Calculations on the (10-14) surface of TiNbN2 (R-3m) with r2SCAN yield a surface energy γ of 1.33 J/m^2.